the gas-phase reaction In(NMe2) → InH + MeN=CH2 was studied in transition-state theory on CCSD(T)//PBE0-D3(BJ) (remark: not checked against measurements; the saddle lies below the separated products), where its log10 of the high-pressure rate constant in s⁻¹ (200 °C) equals -1.2, its log10 of the high-pressure rate constant in s⁻¹ (300 °C) equals 1.4 and its log10 of the high-pressure rate constant in s⁻¹ (400 °C) equals 3.3.
Within transition-state theory on PBE0-D3(BJ), the gas-phase reaction Ge2H6 → GeH(GeH3) + H2 (remark: not checked against measurements) is found to have a log10 of the high-pressure rate constant in s⁻¹ (200 °C) of -5.8, a log10 of the high-pressure rate constant in s⁻¹ (300 °C) of -2.3 and a log10 of the high-pressure rate constant in s⁻¹ (400 °C) of 0.2.
Within transition-state theory on PBE0-D3(BJ), the gas-phase reaction VO(OiPr)3 → VO(OH)(OiPr)2 + propene (remark: not checked against measurements) is found to have a log10 of the high-pressure rate constant in s⁻¹ (200 °C) of -11.6, a log10 of the high-pressure rate constant in s⁻¹ (300 °C) of -7.0 and a log10 of the high-pressure rate constant in s⁻¹ (400 °C) of -3.8.
Within transition-state theory on ωB97M-V//PBE0-D3(BJ), the gas-phase reaction SnMe3(OtBu) → SnMe3(OH) + Me2C=CH2 (remark: not checked against measurements) is found to have a log10 of the high-pressure rate constant in s⁻¹ (200 °C) of -14.0, a log10 of the high-pressure rate constant in s⁻¹ (300 °C) of -9.2 and a log10 of the high-pressure rate constant in s⁻¹ (400 °C) of -5.7.
Within transition-state theory on PBE0-D3(BJ), the gas-phase reaction Mo(OiPr)6 → Mo(OH)(OiPr)5 + propene (remark: not checked against measurements) is found to have a log10 of the high-pressure rate constant in s⁻¹ (200 °C) of -11.7, a log10 of the high-pressure rate constant in s⁻¹ (300 °C) of -7.3 and a log10 of the high-pressure rate constant in s⁻¹ (400 °C) of -4.1.
the gas-phase reaction BCl2(NHtBu) → BCl2(NH2) + Me2C=CH2 was studied in transition-state theory on PBE0-D3(BJ) (remark: not checked against measurements), where its log10 of the high-pressure rate constant in s⁻¹ (200 °C) equals -17.5, its log10 of the high-pressure rate constant in s⁻¹ (300 °C) equals -11.9 and its log10 of the high-pressure rate constant in s⁻¹ (400 °C) equals -8.0.
Within transition-state theory on PBE0-D3(BJ)//ωB97M-V, the gas-phase reaction InH2(iPr) → InH + C3H8 (remark: not checked against measurements; a structure keeps a stray imaginary mode; a lower saddle may have been missed) is found to have a log10 of the high-pressure rate constant in s⁻¹ (200 °C) of -10.5, a log10 of the high-pressure rate constant in s⁻¹ (300 °C) of -6.3 and a log10 of the high-pressure rate constant in s⁻¹ (400 °C) of -3.4.
the gas-phase reaction GaMe2Et → GaHMe2 + C2H4 was studied in transition-state theory on PBE0-D3(BJ) (remark: not checked against measurements), where its log10 of the high-pressure rate constant in s⁻¹ (200 °C) equals -4.1, its log10 of the high-pressure rate constant in s⁻¹ (300 °C) equals -1.2 and its log10 of the high-pressure rate constant in s⁻¹ (400 °C) equals 0.9.
Within transition-state theory on ωB97M-V//PBE0-D3(BJ), the gas-phase reaction ZnH(OSiMe3) → Zn + SiMe3(OH) (remark: not checked against measurements) is found to have a log10 of the high-pressure rate constant in s⁻¹ (200 °C) of -18.5, a log10 of the high-pressure rate constant in s⁻¹ (300 °C) of -12.9 and a log10 of the high-pressure rate constant in s⁻¹ (400 °C) of -9.0.
Within transition-state theory on r2SCAN-D4//PBE0-D3(BJ), the gas-phase reaction Mg(iPr)2 → MgH(iPr) + propene (remark: not checked against measurements) is found to have a log10 of the high-pressure rate constant in s⁻¹ (200 °C) of 0.9, a log10 of the high-pressure rate constant in s⁻¹ (300 °C) of 3.0 and a log10 of the high-pressure rate constant in s⁻¹ (400 °C) of 4.6.
the gas-phase reaction Ti(nBu)Cl3 → TiHCl3 + C4H8 (C4H8: 1-butene) was studied in transition-state theory on ωB97M-V//PBE0-D3(BJ) (remark: not checked against measurements; the saddle lies below the separated products), where its log10 of the high-pressure rate constant in s⁻¹ (200 °C) equals -1.2, its log10 of the high-pressure rate constant in s⁻¹ (300 °C) equals 1.3 and its log10 of the high-pressure rate constant in s⁻¹ (400 °C) equals 3.1.
Within transition-state theory on r2SCAN-D4//PBE0-D3(BJ), the gas-phase reaction AsH2(NiPr2) → AsH + HNiPr2 (remark: not checked against measurements; the products need a change of spin) is found to have a log10 of the high-pressure rate constant in s⁻¹ (200 °C) of -4.3, a log10 of the high-pressure rate constant in s⁻¹ (300 °C) of -1.3 and a log10 of the high-pressure rate constant in s⁻¹ (400 °C) of 0.9.